First-principles data

Zn2NiCo in No. 123 by HSE03 => electronic DOS in a window of about ±0.2 eV centered on the Fermi energy 0.333 states/eV per atom, average vF 5.353 10⁵ m/s
LiCaAs in P4/nmm by mBEEF (remark: doubtful) => hole effective mass (harmonic mean over directions) 1.329 m0
Ti7In in Fm-3m by DFT (PBEsol) => lowest zone-center optical phonon frequency (negative if imaginary) -65.29 cm^-1
Mo2MgO4 in No. 227 by r2SCAN meta-GGA => lowest zone-center optical phonon frequency (negative if imaginary) -538.4 cm^-1
BiSbNb2O8 in No. 82 by r2SCAN meta-GGA => heat of formation -2.21 eV atom⁻¹
La6Te4SO in No. 12 by HSE06 hybrid DFT => volume 29.0 A^3/atom
SnTiO4 in No. 119 by DFT (PBEsol) (remark: without LO-TO splitting) => highest Γ-point phonon frequency 761 cm^-1
FeB2 in No. 191, at the lattice parameters of MoB2 by r2SCAN meta-GGA => net spin moment 1.14 μ_B/atom
PdTiGe in No. 189, +1.2% (0001) biaxial strain by r2SCAN meta-GGA (remark: without LO-TO splitting) => highest Γ-point phonon frequency 254 cm^-1
AlInMgO4 in No. 74 by MACE-MPA-0 (machine-learned potential) (remark: without LO-TO splitting) => highest Γ-point phonon frequency 637 cm^-1
Sn3Si2C3 in No. 42 by r2SCAN+SOC => heat of formation 0.62 eV atom⁻¹
LaSH in No. 187 by AM05 => electron effective mass m* 0.40 m0
Ca2SrTeO6 in No. 148 by r2SCAN meta-GGA => ε(0) 11.3
Ba2SrZn in P4mm by DFT (PBEsol) => lattice parameter along the a axis 4.027 Å, cell length c 10.50 Å, density 4.170 g/cm^3, average nearest-neighbor distance 3.537 Å
Sn2Cu5In in No. 38 by DFT (PBEsol) => heat of formation 0.09 eV atom⁻¹
Fe3PbSi2 in P-6m2 by DFT (PBEsol) => shear sound speed (polycrystalline) 2.455 km/s, θD^el 335.3 K
PbIn2Br2I2 in No. 12, +1.6% (100) biaxial strain by DFT (PBEsol) => volume 37.4 A^3/atom
InLiO2 in No. 166 by r2SCAN+rVV10 => heat of formation -2.01 eV atom⁻¹
HgMg3Te4 in No. 215, +3% strain applied along the [001] axis by AM05 => calculated minimum direct band gap 1.462 eV
ZrPd2Mg in Fm-3m by HSE06 hybrid DFT => volume 17.3 A^3/atom
AlIn2Sc2N5 in No. 166, at 4.5 GPa by r2SCAN meta-GGA => lattice parameter along the a axis 3.161 Å, cell length c 38.40 Å, density 6.243 g/cm^3, average nearest-neighbor distance 2.212 Å, shortest In–neighbor distance in the first coordination shell 2.279 Å, longest center-to-vertex distance in the In coordination polyhedron 2.283 Å
TaNbVN3 in P3 by DFT (PBEsol) => heat of formation -1.23 eV atom⁻¹
ZnCu2Ti in No. 216 by DFT (PBEsol) => heat of formation -0.14 eV atom⁻¹
CoTe in No. 194 by MS-PBEl => calculated electronic band gap 0.00 eV
Hg2Cd2MgTe5 in No. 160 by PET-OMat-S (machine-learned potential) => volume 36.2 A^3/atom
Ti4CN in No. 119 by HISS => electronic DOS in a window of about ±0.2 eV centered on the Fermi energy 0.330 states/eV per atom
pyrite-type TiO2 by PBEsol+U => calculated electronic band gap 1.98 eV; vs measured: TiO2 (phase not stated): band gap = 2.9 eV
Cs2OsO2Cl4 in C2/m by r2SCAN+D3(BJ)-ATM => volume 26.6 A^3/atom
GaCd2LiS4 in No. 121, -1.5% (001) biaxial strain by DFT (PBEsol) => volume 22.0 A^3/atom
Al4Fe3MnY2C2 in No. 69 by HSE06 hybrid DFT => heat of formation 0.08 eV atom⁻¹
Sn6V5Ta in No. 71 by GAM => calculated electronic band gap 0.00 eV
Zn3HgSe3Te in No. 25 by Stillinger-Weber (force field) => volume 25.5 A^3/atom